Relaxed structures from a DFT study of Au on Si's site next to interstitial Fe in Si (Fd-3m)

They can include metastable forms, forms that only their symmetry keeps from distorting, and reference structures, such as a clean host or a free molecule. Many lattices were held, and may come from another functional. Learned potentials proposed many of the starting structures, and made any amorphous part.

A supercell with the defect (1 Au, 1 Fe and 215 Si atoms, charge -1, net moment 4 μB), relaxed in HSE06:
217
Lattice="16.3327 0 0 0 0 16.3327 0 -16.3327 0" pbc="T T T"
Si 0.68 -15.654 0.677
Si 6.126 -15.651 0.679
Si 11.572 -15.652 0.676
Si 3.395 -12.93 0.678
Si 8.848 -12.928 0.678
Si 14.291 -12.93 0.675
Si 0.679 -10.209 0.677
Si 6.123 -10.208 0.68
Si 11.567 -10.205 0.674
Si 3.402 -7.486 0.681
Si 8.846 -7.484 0.678
Si 14.29 -7.485 0.679
Si 0.681 -4.765 0.685
Si 6.125 -4.762 0.68
Si 11.572 -4.761 0.675
Si 3.402 -2.043 0.684
Si 8.85 -2.041 0.678
Si 14.293 -2.041 0.679
Si 4.767 -14.29 2.032
Si 10.212 -14.29 2.038
Si 15.653 -14.29 2.039
Si 2.038 -11.568 2.041
Si 7.487 -11.569 2.04
Si 12.931 -11.564 2.033
Si 4.762 -8.847 2.042
Si 10.209 -8.844 2.038
Si 15.655 -8.834 2.029
Si 2.042 -6.124 2.044
Si 7.484 -6.124 2.041
Si 12.932 -6.122 2.038
Si 4.762 -3.404 2.043
Si 10.208 -3.406 2.038
Si 15.654 -3.4 2.044
Si 2.04 -0.68 2.044
Si 7.476 -0.684 2.03
Si 12.932 -0.678 2.041
Si 14.306 -15.662 3.403
Si 3.413 -15.648 3.39
Si 8.821 -15.643 3.378
Si 0.683 -12.932 3.403
Si 6.12 -12.926 3.398
Si 11.572 -12.923 3.401
Si 3.399 -10.207 3.402
Si 8.846 -10.204 3.398
Si 14.287 -10.182 3.376
Si 0.68 -7.482 3.403
Si 6.123 -7.485 3.403
Si 11.566 -7.479 3.399
Si 3.4 -4.761 3.407
Si 8.846 -4.764 3.403
Si 14.29 -4.763 3.4
Si 11.576 -2.052 3.396
Si 0.675 -2.035 3.412
Si 6.121 -2.041 3.403
Si 12.934 -14.299 4.743
Si 15.649 -11.529 4.724
Si 10.136 -0.725 4.709
Si 2.055 -14.298 4.752
Si 7.477 -14.288 4.76
Si 4.76 -11.569 4.763
Si 10.209 -11.563 4.758
Si 2.038 -8.846 4.763
Si 7.486 -8.845 4.763
Si 12.931 -8.837 4.758
Si 4.759 -6.126 4.764
Si 10.209 -6.121 4.765
Si 15.654 -6.119 4.765
Si 2.039 -3.399 4.768
Si 7.475 -3.411 4.762
Si 12.94 -3.4 4.77
Si 4.759 -0.681 4.764
Si 15.656 -0.676 4.786
Si 11.507 -15.713 6.033
Si 0.689 -15.624 6.12
Si 6.119 -15.65 6.125
Si 3.399 -12.928 6.123
Si 8.841 -12.919 6.114
Si 14.354 -12.912 6.107
Si 0.683 -10.209 6.126
Si 6.119 -10.203 6.12
Si 11.572 -10.206 6.118
Si 3.396 -7.484 6.124
Si 8.847 -7.485 6.123
Si 14.291 -7.48 6.125
Si 6.119 -4.768 6.126
Si 11.569 -4.759 6.125
Si 0.668 -4.748 6.134
Si 8.829 -2.062 6.137
Si 3.393 -2.033 6.134
Si 14.263 -2.013 6.142
Si 4.755 -14.292 7.487
Si 10.185 -14.283 7.477
Si 15.683 -14.274 7.468
Si 2.055 -11.558 7.493
Si 7.476 -11.565 7.482
Si 12.934 -11.548 7.493
Si 4.766 -8.837 7.485
Si 10.212 -8.843 7.484
Si 15.654 -8.844 7.484
Si 2.038 -6.118 7.485
Si 7.483 -6.128 7.486
Si 12.933 -6.117 7.488
Si 4.762 -3.402 7.486
Si 10.2 -3.415 7.496
Si 15.649 -3.373 7.498
Si 2.023 -0.679 7.495
Si 7.481 -0.677 7.487
Si 12.901 -0.654 7.498
Fe 12.802 -14.357 7.553
Si 3.394 -15.654 8.849
Si 0.689 -12.926 8.818
Si 6.119 -12.93 8.845
Si 3.413 -10.197 8.842
Si 8.822 -10.184 8.838
Si 0.681 -7.482 8.848
Si 6.126 -7.485 8.845
Si 11.572 -7.482 8.846
Si 3.424 -4.784 8.85
Si 8.839 -4.773 8.847
Si 14.293 -4.751 8.847
Si 11.561 -2.034 8.822
Si 8.853 -15.658 8.853
Au 14.427 -15.73 8.925
Si 11.507 -12.839 8.908
Si 14.306 -10.208 8.857
Si 0.714 -2.069 8.885
Si 6.123 -2.042 8.851
Si 2.023 -14.3 10.207
Si 7.481 -14.292 10.205
Si 12.902 -14.304 10.182
Si 4.759 -11.57 10.208
Si 15.656 -11.591 10.202
Si 2.04 -8.85 10.206
Si 7.476 -8.836 10.211
Si 12.932 -8.846 10.206
Si 4.774 -6.136 10.211
Si 10.212 -6.121 10.209
Si 15.652 -6.12 10.208
Si 2.074 -3.434 10.208
Si 7.487 -3.404 10.209
Si 12.941 -3.375 10.203
Si 4.758 -0.682 10.21
Si 10.217 -0.683 10.21
Si 10.136 -11.515 10.252
Si 15.733 -0.756 10.283
Si 14.263 -12.948 11.54
Si 0.714 -15.691 11.597
Si 6.123 -15.656 11.569
Si 11.56 -15.628 11.561
Si 3.394 -12.94 11.56
Si 8.828 -12.942 11.589
Si 0.675 -10.217 11.562
Si 6.121 -10.209 11.567
Si 11.576 -10.202 11.58
Si 3.402 -7.49 11.57
Si 8.851 -7.483 11.568
Si 14.292 -7.484 11.569
Si 0.685 -4.766 11.574
Si 6.128 -4.766 11.571
Si 11.58 -4.749 11.557
Si 14.332 -2.065 11.592
Si 3.407 -2.049 11.576
Si 8.849 -2.039 11.566
Si 4.762 -14.292 12.929
Si 10.2 -14.301 12.943
Si 15.649 -14.304 12.901
Si 2.039 -11.575 12.925
Si 7.475 -11.567 12.938
Si 12.94 -11.574 12.928
Si 4.762 -8.849 12.931
Si 10.208 -8.843 12.934
Si 15.653 -8.85 12.927
Si 2.042 -6.129 12.932
Si 7.49 -6.124 12.93
Si 12.931 -6.119 12.926
Si 4.769 -3.405 12.933
Si 10.214 -3.399 12.925
Si 7.486 -0.682 12.931
Si 12.941 -0.676 12.902
Si 15.649 -3.431 12.958
Si 2.074 -0.681 12.962
Si 3.424 -15.655 14.311
Si 8.838 -15.652 14.3
Si 14.292 -15.653 14.279
Si 0.668 -12.939 14.275
Si 6.119 -12.932 14.295
Si 11.569 -12.93 14.287
Si 3.399 -10.212 14.289
Si 8.847 -10.208 14.291
Si 14.29 -10.206 14.291
Si 0.681 -7.49 14.292
Si 6.125 -7.485 14.29
Si 11.571 -7.481 14.288
Si 3.403 -4.765 14.292
Si 8.852 -4.76 14.288
Si 14.296 -4.783 14.309
Si 0.685 -2.047 14.293
Si 6.127 -2.043 14.293
Si 11.579 -2.03 14.276
Si 2.038 -14.291 15.645
Si 12.933 -14.293 15.645
Si 10.209 -11.57 15.648
Si 15.653 -11.571 15.645
Si 12.931 -8.843 15.649
Si 10.209 -6.123 15.649
Si 12.932 -3.399 15.645
Si 10.212 -0.682 15.649
Si 15.652 -0.681 15.646
Si 7.483 -14.291 15.656
Si 4.759 -11.57 15.654
Si 2.042 -8.849 15.651
Si 7.484 -8.847 15.651
Si 4.763 -6.125 15.653
Si 15.655 -6.134 15.662
Si 2.042 -3.405 15.657
Si 7.49 -3.404 15.651
Si 4.774 -0.684 15.664

A supercell with the defect (1 Au, 1 Fe and 215 Si atoms, charge -1, net moment 2 μB), relaxed in HSE06:
217
Lattice="16.3327 0 0 0 0 16.3327 0 -16.3327 0" pbc="T T T"
Si 14.256 -12.95 0.645
Si 0.67 -15.69 0.652
Si 6.123 -15.653 0.679
Si 11.46 -15.52 0.705
Si 3.389 -12.943 0.668
Si 8.84 -12.922 0.685
Si 0.667 -10.222 0.667
Si 6.118 -10.21 0.681
Si 11.566 -10.207 0.68
Si 3.4 -7.494 0.68
Si 8.846 -7.49 0.685
Si 14.291 -7.489 0.678
Si 0.689 -4.771 0.686
Si 6.121 -4.766 0.685
Si 11.57 -4.764 0.681
Si 14.428 -2.148 0.706
Si 3.406 -2.047 0.682
Si 8.845 -2.041 0.68
Si 4.759 -14.292 2.038
Si 15.645 -14.302 1.993
Si 2.035 -11.575 2.031
Si 7.478 -11.568 2.044
Si 12.933 -11.573 2.032
Si 4.76 -8.85 2.043
Si 15.651 -8.853 2.037
Si 10.207 -8.85 2.046
Si 2.043 -6.135 2.044
Si 7.485 -6.125 2.043
Si 12.929 -6.131 2.043
Si 4.763 -3.405 2.047
Si 10.208 -3.401 2.037
Si 2.044 -0.68 2.038
Si 7.479 -0.682 2.043
Si 12.929 -0.684 1.974
Si 10.139 -14.262 2.134
Si 15.682 -3.473 2.135
Si 3.405 -15.659 3.405
Si 8.807 -15.664 3.445
Si 14.287 -15.658 3.358
Si 0.667 -12.945 3.376
Si 6.118 -12.932 3.403
Si 11.573 -12.913 3.419
Si 3.397 -10.214 3.397
Si 8.844 -10.21 3.405
Si 14.286 -10.21 3.4
Si 0.678 -7.494 3.403
Si 6.123 -7.487 3.403
Si 11.567 -7.487 3.407
Si 3.4 -4.767 3.404
Si 8.849 -4.764 3.402
Si 14.279 -4.804 3.446
Si 0.698 -2.039 3.42
Si 6.124 -2.045 3.406
Si 11.58 -2.032 3.373
Si 12.934 -14.303 4.75
Si 15.641 -0.677 4.749
Si 2.034 -14.293 4.752
Si 7.464 -14.288 4.786
Si 4.759 -11.57 4.76
Si 10.206 -11.56 4.775
Si 15.652 -11.578 4.75
Si 2.042 -8.851 4.76
Si 7.485 -8.847 4.765
Si 12.931 -8.848 4.767
Si 4.764 -6.126 4.764
Si 10.209 -6.121 4.767
Si 15.655 -6.147 4.785
Si 2.05 -3.405 4.776
Si 7.491 -3.402 4.766
Si 12.926 -3.394 4.761
Si 4.766 -0.683 4.77
Si 10.217 -0.685 4.761
Si 0.672 -15.651 6.116
Si 6.12 -15.653 6.135
Si 11.574 -15.653 6.122
Si 3.397 -12.932 6.116
Si 8.846 -12.93 6.129
Si 14.293 -12.938 6.116
Si 0.68 -10.214 6.116
Si 6.123 -10.208 6.123
Si 11.568 -10.202 6.132
Si 3.403 -7.488 6.123
Si 8.847 -7.484 6.126
Si 14.289 -7.49 6.135
Si 0.68 -4.764 6.13
Si 6.127 -4.764 6.126
Si 11.568 -4.754 6.127
Si 3.407 -2.042 6.134
Si 8.857 -2.043 6.127
Si 14.29 -2.037 6.123
Si 4.763 -14.288 7.478
Si 10.213 -14.29 7.486
Si 15.654 -14.289 7.487
Si 2.041 -11.57 7.479
Si 7.486 -11.566 7.485
Si 12.933 -11.572 7.48
Si 4.764 -8.847 7.486
Si 10.209 -8.838 7.491
Si 15.655 -8.847 7.476
Si 2.044 -6.124 7.485
Si 7.488 -6.123 7.489
Si 12.93 -6.117 7.487
Si 4.773 -3.401 7.491
Si 10.214 -3.398 7.498
Si 15.652 -3.397 7.487
Si 2.037 -0.678 7.482
Si 7.494 -0.68 7.487
Si 12.935 -0.676 7.49
Si 3.413 -15.649 8.829
Si 0.686 -12.925 8.844
Si 6.123 -12.927 8.841
Si 3.402 -10.209 8.843
Si 8.848 -10.205 8.846
Si 14.294 -10.197 8.829
Si 0.682 -7.487 8.842
Si 6.126 -7.485 8.847
Si 3.405 -4.761 8.847
Si 8.852 -15.651 8.85
Si 14.295 -15.648 8.853
Si 11.578 -12.933 8.851
Si 11.57 -7.475 8.851
Si 8.851 -4.762 8.852
Si 14.291 -4.757 8.851
Si 0.676 -2.033 8.852
Si 6.134 -2.04 8.852
Si 11.577 -2.034 8.859
Si 2.067 -14.29 10.183
Si 7.482 -14.288 10.203
Si 12.947 -14.278 10.221
Si 4.767 -11.566 10.205
Si 10.211 -11.566 10.205
Si 15.653 -11.544 10.184
Si 2.044 -8.845 10.205
Si 7.49 -8.843 10.208
Si 12.931 -8.846 10.202
Si 4.767 -6.121 10.208
Si 10.213 -6.115 10.216
Si 15.653 -6.126 10.204
Si 2.043 -3.398 10.206
Si 7.494 -3.4 10.215
Si 12.943 -3.386 10.224
Si 4.764 -0.679 10.202
Si 10.22 -0.669 10.22
Si 15.666 -0.662 10.222
Si 6.121 -15.65 11.565
Si 0.707 -15.612 11.551
Si 11.585 -15.638 11.588
Si 3.407 -12.925 11.562
Si 8.842 -12.925 11.562
Si 14.33 -12.904 11.55
Si 0.685 -10.204 11.564
Si 6.125 -10.204 11.565
Si 11.576 -10.208 11.569
Si 3.405 -7.484 11.566
Si 8.851 -7.482 11.57
Si 14.293 -7.489 11.565
Si 0.684 -4.765 11.564
Si 6.127 -4.76 11.572
Si 11.577 -4.754 11.578
Si 3.402 -2.035 11.569
Si 8.855 -2.035 11.578
Si 14.302 -2.017 11.594
Si 4.762 -14.29 12.928
Si 10.209 -14.27 12.926
Si 15.683 -14.259 12.879
Si 2.06 -11.551 12.927
Si 7.483 -11.565 12.929
Si 12.935 -11.577 12.919
Si 4.769 -8.841 12.928
Si 10.21 -8.847 12.929
Si 15.653 -8.849 12.929
Si 2.044 -6.126 12.93
Si 7.477 -6.134 12.929
Si 12.935 -6.127 12.928
Si 4.763 -3.401 12.93
Si 10.17 -3.441 12.944
Si 15.673 -3.396 12.928
Si 2.035 -0.675 12.921
Si 7.483 -0.676 12.928
Si 12.902 -0.695 12.935
Si 3.399 -15.654 14.286
Si 8.848 -15.639 14.276
Au 14.367 -15.584 14.3
Si 0.693 -12.919 14.25
Si 6.124 -12.931 14.29
Si 11.535 -12.889 14.295
Si 3.412 -10.197 14.286
Si 8.83 -10.191 14.292
Si 14.29 -10.213 14.285
Si 0.68 -7.486 14.29
Si 6.123 -7.488 14.293
Si 11.572 -7.487 14.29
Si 3.421 -4.783 14.293
Si 8.821 -4.789 14.308
Si 14.304 -4.761 14.276
Si 0.725 -2.075 14.3
Si 11.55 -2.058 14.252
Si 6.123 -2.039 14.291
Si 2.02 -14.298 15.635
Si 12.829 -14.263 15.637
Si 15.646 -11.593 15.633
Si 10.184 -11.543 15.65
Si 12.932 -8.851 15.649
Si 15.691 -0.778 15.644
Si 7.487 -14.291 15.653
Si 4.758 -11.573 15.651
Si 2.037 -8.852 15.651
Si 7.475 -8.841 15.655
Si 4.77 -6.136 15.655
Si 10.209 -6.132 15.656
Si 15.653 -6.123 15.653
Si 2.071 -3.429 15.651
Si 7.477 -3.402 15.657
Si 12.96 -3.423 15.668
Si 4.76 -0.68 15.651
Si 10.184 -0.652 15.667
Fe 12.887 -0.721 15.786
